First-principles data

- Mo2Ga2C [P6_3/mmc]: r²SCAN E_form -0.2 eV per atom
- Li5ScCl8 [Cmmm]: HSE06 calculated E_g 5.5 eV
- PbRuF6 [P-1]: HSE06 calculated minimum direct energy gap 2.30 eV
- Pr4CuS3 [I4/mmm], (100) surface: r²SCAN WF 2.8 eV